Formula & Symmetry & Case & Theory & Remark & Result \\
\hline
amorphous In-Zn oxide (In:Zn = 1:3) & - & Zn atom (bonded to 4 O; 2.45 Å from the defect) at interstitial H (charge +1; as a hydroxyl; nearest metals Zn at 2.4 Å, Zn at 2.5 Å, In at 2.6 Å, In at 2.7 Å and In at 2.7 Å) & r2SCAN meta-GGA & such values missed their lab check; a learned potential made the glass & C_Q(⁶⁷Zn) 19.5 MHz; electric field gradient asymmetry parameter 0.86 \\
H on the O sublattice at the 180° domain boundary on (010) in polar orthorhombic Hf₀.₅Zr₀.₅O₂ (Pca2_1, No. 29) & - & with the tetragonal pattern kept and the polar layers in register, cations ordered in planes that alternate along c, charge +1, defect at (0.25, 0.75, 0.25) of the non-polar parent's cell, 3-fold O site, one defect per 53 Å² of wall, wall moving with oxygen staying in its cation tetrahedron & LDA on r²SCAN+rVV10 geometries & not checked against measurements; uncorrected for its images' field, which can attract the wall; may be far too low, as this method favours a form midway through the step & E_a for the wall step through the defect, easier direction 0.034 eV; barrier to the wall stepping through the defect in the less favorable direction 0.072 eV \\
clean Mo(110) & - & surface Mo atom (bonded to 10 Mo, and to O of the adsorbate; 0.1 Å above the adsorbate-free surface's top heavy atom; one of 2 alike) beside intact adsorbed Cr(CO)6, coverage 0.89 per nm² & r²SCAN ΔSCF on r²SCAN+rVV10 geometries & its lab check passed, but had no case like this & Mo 3d5/2 core-level binding energy relative to E_F (calibrated against one experimental peak) 227.85 eV; Mo 3d5/2 chemical shift referenced to the substrate's own Mo 3d5/2 line -0.04 eV; Mo 3d5/2 CLS in the initial-state approximation, relative to the substrate peak 0.09 eV; Mo 3d5/2 core-level shift from the substrate line (final-state part only) -0.13 eV \\
bare Al(100) following nitrogen adsorption, 3.1 × 10¹⁴ cm⁻² N added & - & reaction N(g) → N(surface), 1.27 nm² cell & RPBE//r²SCAN+rVV10 & r2SCAN+rVV10 missed its lab check; a rebuilt layer, which a real surface needn't reach & mean differential reaction energy over the range from zero to this coverage -6.13 eV \\
reaction Al(N(CH₃)₂)3* + ZrCl₄* → Al(N(CH₃)₂)3Cl* + ZrCl₃* on Al-terminated D023-ZrAl₃(110) & - & - & RPBE//rev-vdW-DF2 & this method puts whole depositions too far uphill & reaction energy at infinite separation of the adsorbed species 0.96 eV \\
protolytic elimination of CH₄ from In(CH₃)₃ + HBr to form In(CH₃)₂Br in the gas phase & - & - & PBE0-D3(BJ)//ωB97X-D3(BJ) & the same calculation in ωB97M-V missed its lab check on activation energies & ΔH‡(298 K) relative to separated reactants on the singlet surface -7.3 kJ mol⁻¹ \\
monoclinic zirconia & P2₁/c, monoclinic & germanium–hafnium complex (Ge_Zr–Hf_Zr), charge +1, spin 1/2, about C1 symmetry, nucleus: O with 3 Zr at 2.06 to 2.15 Å, 2.62 Å from the atom with the most spin & DD-PBE0 on HSE06 geometries & - & isotropic ¹⁷O hyperfine constant A_iso -10.3 MHz; anisotropic ¹⁷O hyperfine coupling constant b (A∥ = a + 2b) -13.0 MHz; ¹⁷O quadrupole coupling constant -0.76 MHz; ∫(ρ↑ − ρ↓) dV over the atom's Voronoi cell 0.076 electrons \\
SiO₂ (amorphous, surface OH: 4.1 nm⁻²) & - & band of the Ru-C stretch of CH bonded to two C and Ru (the higher in wavenumber of 2 such; 2 modes per cell) at the reacting site before the step O-H* + O-Ru(EtCp)* → (O)2Ru* + EtCpH (earlier: Ru(EtCp)(dmpd) binds at O-H and loses dmpd as Hdmpd; dmpd = 2,4-dimethylpentadienyl), 1.5 nm² cell & r²SCAN+rVV10 & not checked against measurements; one small patch, and a learned potential made the glass; less sure, as it couples to atoms that were held & IR intensity per cell with the field normal to the surface 3.6 km/mol \\
clean Pt(111) & - & O atom (in CO; bonded to C) of reacted Mo(CO)6 (split into C5MoO5 (on Pt) and CO (on Pt)), coverage 0.94 per nm² & r²SCAN+rVV10 & other products may be lower & O–C bond length 1.14 Å; z coordinate relative to the highest non-hydrogen atom of the slab without adsorbate 3.1 Å \\
heavily rhenium-doped β-Ga₂O₃ (C2/m) with dopants occupying 8.33% of the gallium sites (3.2×10²¹ atoms/cm³) & - & periodic array of neutral dopants, site beside 6 O, at the undoped r2SCAN lattice, no spin-orbit coupling & LAK on r²SCAN geometries & not checked against measurements; dopant states pin the Fermi level, so the carrier count is an estimate & total moment μ_tot per dopant 2.11 Bohr magnetons; magnetisation projected onto the Re atom 1.78 Bohr magnetons; spin magnetic moment on the atoms coordinating Re 0.14 Bohr magnetons \\
corundum (alumina) & - & gallium–zinc complex (Ga_Al–Zn_Al), charge +1, spin 1, about C1 symmetry, nucleus: O with 3 Al at 1.89 to 1.96 Å and 1 Zn at 2.07 Å, 2.63 Å from the atom with the most spin & HSE06 hybrid DFT & HSE06, which gave the structure, may spread the hole too far & isotropic ¹⁷O hyperfine constant A_iso -16.1 MHz; anisotropic ¹⁷O hyperfine coupling constant b (A∥ = a + 2b) -23.7 MHz; ¹⁷O quadrupole coupling constant -5.22 MHz; asymmetry parameter η 0.45; ∫(ρ↑ − ρ↓) dV over the atom's Voronoi cell 0.295 electrons; PAW-sphere s spin population of the atom 0.006 electrons \\
SiO₂/Si(001) stack (structure 2) & - & regular Si-Si bond with added Cl (charge 0; spin moment 1 μB; 1.0 Å into the Si from the interface; nearest its centre are Si at 0.9 Å, Cl at 1.7 Å and Si at 1.9 Å) in a stack & PBEsol on HSE06 geometries & atoms' shifts narrowly missed their lab check; one small model of the interface; the named bond stays whole, and another breaks & defect-induced initial-state Si 2p core-level shift for one atom 0.9 Å from the defect center 0.29 eV; defect-induced initial-state Si 2p core-level shift for one atom 1.9 Å from the defect center -0.04 eV; defect-induced initial-state O 1s binding-energy shift for one atom 2.3 Å from the defect center (lower-valued of 2 site types at that distance) 0.10 eV; initial-state O 1s BE shift due to the defect for the atom with the higher of 2 distinct values 2.3 Å from its center 0.23 eV; defect-induced initial-state O 1s core-level shift for one atom 2.5 Å from the defect center -0.03 eV; defect-induced initial-state O 1s core-level shift for one atom 3.1 Å from the defect center 0.01 eV \\
Ta(110) with 0.8×10¹⁴ Br/cm² on its terrace & - & etch step *TaBr + *Br → TaBr2(g) (the Ta is an adatom, and takes Br from the terrace), 1.23 nm² cell & rev-vdW-DF2//r²SCAN+rVV10 & not checked against measurements; its electronic state is in doubt; the open-shell product is less sure & overall barrier including desorption (largest rise from any state to a later one) 6.23 eV \\
clean Ru(0001) & - & ordered monolayer of the amine C10H6F17N (R-NH2 → RNH2*, R = 1H,1H,2H,2H-perfluorodecyl), 3.17 molecules per nm², 2 per cell & rev-vdW-DF2 & - & number of gauche defects in the tails 0 per cell; ⟨N_bonds⟩ (molecule–surface) 1 per molecule; average length of the bonds between the molecule's nitrogen and surface ruthenium 2.23 Å \\
clean Ni(111) & - & ordered monolayer of the sulfonic acid C6H6O3S (R-SO3H → RSO3* + ½ H2, R = phenyl), 3.85 molecules per nm², 2 per cell & rev-vdW-DF2 & this kind of calculation missed its lab check & adlayer thickness from the outermost atom of the uncoated surface to that of the adsorbates, disregarding hydrogen 6.6 Å \\
monoclinic HfO2 & P21/c & Ta on Hf's site next to Y on Hf's site, charge -1, spin 1/2, about C1 symmetry, nucleus: Ta with 7 O at 2.00 to 2.24 Å, part of the defect and with the most spin & HSE06 hybrid DFT & transition-metal guests' couplings missed their lab check; much of the isotropic part may be the PAW potential's error; the PAW potential made test molecules' isotropic parts too large; the orbital term is left out, and may be large; the isotropic part lacks core polarization; in a test radical the isotropic part was over 25% off the all-electron value & ¹⁸¹Ta principal hyperfine constant of smallest magnitude -340 MHz; ¹⁸¹Ta hyperfine matrix eigenvalue with the middle absolute value -443 MHz; ¹⁸¹Ta hyperfine tensor principal value of largest magnitude -604 MHz \\
fcc Ir Σ3(112)[1-10] symmetric tilt GB with N solute & - & interstitial, 5.52 solute atoms per nm² & LAK + Landauer transport & the same calculation in r2SCAN missed its lab check on pure metals' clean boundaries; the solute changed the boundary's structure; may not be converged & solute-induced increase in specific grain boundary resistance 0.113 fΩ m²; AR 0.716 fΩ m²; ⟨R⟩, average electron reflection probability 58.5 %; area-normalized Landauer conductance 0.8168 ×10¹⁵ S/m² \\
ordered Hf₀.₅Zr₀.₅O₂ & Pc, monoclinic & silicon–vacancy complex (Si_Hf–V_O), on the O site with 2 Hf + 1 Zr neighbours at a mean 2.11 Å, net spin 1 μB at charge +1 and 0 μB at charge 0, in a metastable form at charge +1 & HISS & it has rearranged away from the named sites; one charge is never the lowest (negative U); such values missed their lab check & photon energy of vertical emission on electron capture at charge +1, if radiative 1.46 eV; E_abs for electron photoemission to the conduction band from q = 0 (vertical) 4.63 eV \\
trigonal yttrium oxyfluoride & - & nickel at an interstitial site & G0W0 from r²SCAN + r²SCAN relaxation energies & a lower state may be missing; less sure for a partly filled d or f shell; an unsure finite-size correction; the carriers may be the host's own; a charge may not be stable; the host's gap may be too narrow; not converged with the cell's size; not checked against measurements & (3+/4+) defect level above the top of the valence band 0.76 eV \\
rhodium & Fm-3m, cubic & cleavage through a sheet of Pd on Rh sites in the (111) plane, 4.0 Pd per nm² or 1 per 4 primitive cells of the plane, neutral cell, cut between atomic planes 2.19 Å apart & PBEsol on rescaled r²SCAN geometries & not checked against measurements; may be of another magnetic state & Griffith work of fracture after relaxation (both fracture surfaces together) 4.61 J/m² \\
a shorted capacitor of wurtzite Al0.67Sc0.33N (0001) between Mo(110) electrodes & - & 8 cation planes thick, ordered alloy with zigzag chains of the rarer cation, bcc Mo strained to fit the film, abrupt single-domain model, with 1 N removed and 1 O added for each outermost cation at its top interface, polarized away from the top interface, at the interface that the polarization points toward & r²SCAN+rVV10 & not checked against measurements & 2D density of Sc(film)···Mo(electrode) close contacts 16.9 per nm²; closest Sc(film)···Mo(electrode) contact 2.77 Å; average length of interfacial contacts between Sc atoms of the film and Mo atoms of the electrode 3.46 Å \\
uncoated hexagonal La₂O₃ (0001) & - & ordered monolayer of the amine C12H27N (R-NH2 → RNH2*, R = dodecyl), 3.74 molecules per nm², 2 per cell & r²SCAN+rVV10 on rev-vdW-DF2 geometries & not checked against measurements & ΔE_rxn per molecule (vs uncoated surface + gas, negative if favourable) -1.72 eV \\
silicon & - & tin–nitrogen complex (Sn_Si–Nᵢ), net spin 1 μB at charge 0 and 0 μB at charge -1, in a metastable form at charge 0 & DD-r²SCAN & such barriers missed their lab check, and real ones can be far lower & classical electron-capture energy barrier from the crossing of the configuration-coordinate curves, initial charge 0 0.01 eV; ΔE_b for e⁻ capture (Marcus), initial charge state 0 0.01 eV; Marcus activation energy for hole capture by the defect in charge state -1 0.86 eV \\
tetragonal SrTiO3 & I4/mcm & Os on Ti's site, charge +1, spin 3/2, about C1 symmetry & DD-PBE0 on HSE06 geometries & some of the distortion may be the host's own & summed spin population Σρ(O) 1.01 electrons; summed spin population Σρ(Os) 1.87 electrons; summed spin population Σρ(Sr) 0.02 electrons; summed spin population Σρ(Ti) 0.10 electrons \\
InGaZnO₄ (amorphous) & - & Zn atom (bonded to 4 O and 1 H; to 4 O without the defect; 2.00 Å from the defect) at an O vacancy with one H 2.2 Å away (charge -1; as H on metal; the missing O was bonded to 1 Ga and 2 Zn; the metals nearest to the vacant site are Zn at 1.6 Å, Ga at 1.7 Å, Zn at 1.7 Å, Zn at 2.7 Å and Zn at 3.3 Å) & HSE06 on r²SCAN geometries & such values missed their lab check; a learned potential made the glass; it may ionize in a larger cell; metals trap two of the electrons, and in HSE06 such forms are almost never as stable as charge +1 & C_Q(⁶⁷Zn) -25.3 MHz \\
amorphous gallium-zinc oxide (5:1 Ga:Zn) & - & O atom (bonded to 3 Ga; 3.01 Å from the defect) at interstitial H (charge +1; as a hydroxyl; nearest metals Ga at 2.4 Å, Ga at 2.4 Å, Ga at 2.4 Å, Ga at 2.5 Å and Ga at 2.9 Å) & HSE06 on r²SCAN geometries & such values missed their lab check; a learned potential made the glass & C_Q(¹⁷O) 5.75 MHz \\
trivalent Si (one dangling bond, neighbors Ge, O and Si) near the interface between SiO₂ and (001)-oriented Si₀.₅Ge₀.₅ epitaxially strained to Si & - & 0.7 Å into the Si0.5Ge0.5 from interface 2, total charge 0, reaction: Si• + HF → Si-F + H & HISS & one path at one site in one model; the released atom ends up bonded, not free; an end point may not be fully relaxed; the path dips below its start; the path dips below its end; not checked against measurements & ΔE_rxn -0.88 eV \\
Ta at the Σ9 (111)/(-1-15)[1-10] asymmetric tilt grain boundary in fcc Cu & - & substituting for Cu, 3.01 solute atoms per nm² & r2SCAN meta-GGA & a lower structure may exist; the solute changed the boundary's structure & shortest tantalum-tantalum distance 2.53 Å; nearest-neighbour Ta–Cu spacing (minimum) 2.71 Å; net Bader charge of the Ta solute atom 0.85 e; solute-induced expansion normal to the boundary (relative to the clean boundary) 0.18 Å \\
amorphous phase of Y₂Si₂O₇ & - & one He atom, at one cell's bottleneck, in a ring of 3 Y, 3 Si and 6 O atoms, centred 1.92 Å from the nearest atom of the undisturbed glass, closest contact He to O 2.19 Å & rev-vdW-DF2 on r²SCAN+rVV10 geometries & not checked against measurements; a learned potential made the glass & activation energy for permeation, from the gas phase to the top of the easiest path through the glass 0.88 eV; energy barrier for diffusion along the easiest path through the glass (highest point minus lowest-energy site) 0.81 eV \\
the aqueous cleavage of the Si-N bond of Si(NHSiH3)2(NH2)-NH2 (a cluster model of silicon nitride) by H3PO4 with H3O⁺ & - & 3 further explicit waters, etchant at 1 mol/L, its parts already together, associative path & PBE0-D3(BJ)/SMD//B3LYP-D4 & this method missed its lab check; the change with temperature is unreliable; ωB97M-V's Si-N barriers are far below those from measured etch rates & log10 k (Eyring, per bond, k in s⁻¹, 80 °C, 1 M preassociated etchant) 8.9; log10 k (Eyring, per bond, k in s⁻¹, 160 °C, 1 M preassociated etchant) 9.9 \\
indium phosphide & - & potassium interstitial migration, path: the lowest for long-range travel, charge +1 & r2SCAN meta-GGA & this method missed its lab check & migration barrier at a hydrostatic volumetric strain of -1.5% 1.338 eV; migration barrier at a hydrostatic volumetric strain of +1.5% 1.257 eV; E_m at -2% biaxial (001) in-plane strain, most favourable orientation 1.333 eV; E_m at +2% biaxial (001) in-plane strain, most favourable orientation 1.236 eV; E_m under [110] uniaxial stress at -1% strain (most favourable orientation) 1.261 eV; E_m under [110] uniaxial stress at +1% strain (most favourable orientation) 1.238 eV \\
platinum dialuminide & Fm-3m, cubic & molybdenum incorporated on the platinum sublattice & RPBE on r²SCAN geometries & not checked against measurements & heat of solution of molybdenum (references: bulk Mo and bulk Pt) 4.25 eV \\